Simulation summary

We ran DFT (PBE) on Pb₇S₄Se₃ (space group R-3m) (ε = -3% along [11-20], all other strain components zero) and found that its ΔE vs. the undeformed cell is 7.415 meV per atom and its axial stress under uniaxial loading (tensile positive) is -2.883 GPa.
We ran DFT (PBEsol) on GeSiCSn (space group Pmn2₁) (under uniaxial strain of +1% in the [001] direction) and found that its ΔE vs. the undeformed cell is 0.628 meV per atom and its axial stress under uniaxial loading (tensile positive) is 1.182 GPa.
We ran PET-OMat-S (machine-learned potential) on GeSi₂O₆ (space group C222) (-1% equibiaxial strain in (100)) and found that its ΔE vs. the undeformed cell is 1.507 meV per atom and its average in-plane stress (σxx + σyy)/2 (tensile > 0) is -1.617 GPa.
We ran PBE+D3(BJ) on ordered W₀.₇₅Mo₀.₂₅S₂ (space group P-6m2) (-3% equibiaxial strain in (0001)) and found that its ΔE vs. the undeformed cell is 31.56 meV per atom and its average in-plane stress (σxx + σyy)/2 (tensile > 0) is -10.05 GPa.
We ran SevenNet-l3i5 (machine-learned potential) on FeNi₃B₃ (space group Cc) (-0.8% equibiaxial strain in (001)) and found that its ΔE vs. the undeformed cell is 1.433 meV per atom and its average in-plane stress (σxx + σyy)/2 (tensile > 0) is -3.377 GPa.
We ran DFT-LDA on ordered Zn₀.₅Hg₀.₅Te (space group R3m) (-1% equibiaxial strain in (0001)) and found that its ΔE vs. the undeformed cell is 1.703 meV per atom and its average in-plane stress (σxx + σyy)/2 (tensile > 0) is -0.903 GPa.
When Hg₃In₂S₆ (space group P3m1) (under uniaxial strain of +3% in the [11-20] direction) is calculated with vdW-DF2, the ΔE vs. the undeformed cell is 1.810 meV per atom and the axial stress under uniaxial loading (tensile positive) is 0.666 GPa.
When Co₃RhAl₄ (space group Im-3m) (-2.25% equibiaxial strain in (110)) is calculated with DFT (PBE) (remark: doubtful), the ΔE vs. the undeformed cell is 16.23 meV per atom.
We ran GFN1-xTB (tight binding) on TiO2(B) (space group C2/m) (+3% biaxial strain in the (001) plane, other dimensions held) and found that its ΔE vs. the undeformed cell is 18.48 meV per atom and its average in-plane stress (σxx + σyy)/2 (tensile > 0) is 8.460 GPa.
We ran SevenNet-0 (machine-learned potential) on Zr₄Co₇Ge₆ (space group Im-3m) (+3.6% biaxial strain parallel to (111), zero out-of-plane strain) and found that its ΔE vs. the undeformed cell is 34.94 meV per atom and its average in-plane stress (σxx + σyy)/2 (tensile > 0) is 9.870 GPa.
When ordered Zr₀.₅Ti₀.₅Se₂ (space group I-4m2) (+4.5% equibiaxial strain in (001)) is calculated with PET-OMat-S (machine-learned potential), the ΔE vs. the undeformed cell is 45.60 meV per atom and the average in-plane stress (σxx + σyy)/2 (tensile > 0) is 5.843 GPa.
When BaAu₅ (space group P6/mmm) (ε = +4.5% along [1-100], all other strain components zero) is calculated with PET-OMAD-S (machine-learned potential), the ΔE vs. the undeformed cell is 15.22 meV per atom and the axial stress under uniaxial loading (tensile positive) is 4.708 GPa.
We ran MACE-MPA-0 (machine-learned potential) on BiRuO3 (space group R3c) (-0.8% biaxial strain in the (0001) plane) and found that its ΔE vs. the undeformed cell is 1.123 meV per atom and its average in-plane stress (σxx + σyy)/2 (tensile > 0) is -1.727 GPa.
When ordered AlTe₀.₂₅Se₀.₂₅S₀.₅ (space group P3m1) (under uniaxial strain of +3% in the [11-20] direction) is calculated with MACE-MPA-0+D3(BJ) (machine-learned potential), the ΔE vs. the undeformed cell is 3.363 meV per atom and the axial stress under uniaxial loading (tensile positive) is 1.405 GPa.
We ran DFT (PBEsol) on ordered Sn₀.₅Ge₀.₅S₁.₅Se₀.₅ (space group Ima2) (+3% equibiaxial strain in (001)) and found that its ΔE vs. the undeformed cell is 10.62 meV per atom and its average in-plane stress (σxx + σyy)/2 (tensile > 0) is 2.519 GPa.
We ran PET-OMAD-S (machine-learned potential) on CoV₂Se₄ (space group C2/m) (under uniaxial strain of +2% in the [100] direction) and found that its ΔE vs. the undeformed cell is 2.906 meV per atom and its axial stress under uniaxial loading (tensile positive) is 2.839 GPa.